| crystal | case | method | remark | log base 10 of the number of barrier crossings per second per open site from the gas at 25 °C and 1 Torr | log base 10 of the number of barrier crossings per second per open site from the gas at 250 °C and 1 Torr | log base 10 of the number of barrier crossings per second per open site from the gas at 600 °C and 1 Torr | log10 of the rate constant in s⁻¹ for reaction from the adsorbed state at 25 °C | log10 of the rate constant in s⁻¹ for reaction from the adsorbed state at 250 °C | log10 of the rate constant in s⁻¹ for reaction from the adsorbed state at 600 °C |
|---|---|---|---|---|---|---|---|---|---|
| α-quartz SiO2(0001) slab at a geminal hydroxyl coverage of 9.7 OH/nm² | etch step (*O)SiF3 + CH3F(g) → *OCH3 + SiF4(g) (CH3F breaking the last Si-O back bond; once the site has reacted with 1 HF), cell area 1.44 nm² | transition-state theory on HSE06-D3(BJ)//r²SCAN+rVV10 | r2SCAN+rVV10 missed its lab check on barriers; other bonds change too | -67.4 | -38.0 | -22.2 | -63.3 | -31.9 | -15.1 |
| (2×1)-reconstructed Ge(100) surface with each dimer atom capped by a single H | etch step (*Ge)2(*GeH)GeCl + HCl(g) → (*Ge)2GeCl2 + *GeH2 (HCl breaking the Ge-Ge dimer bond), cell area 1.28 nm² | transition-state theory on HSE06-D3(BJ)//r²SCAN+rVV10 | r2SCAN+rVV10 missed its lab check on barriers | -19.0 | -9.5 | -4.3 | -14.0 | -2.7 | 3.3 |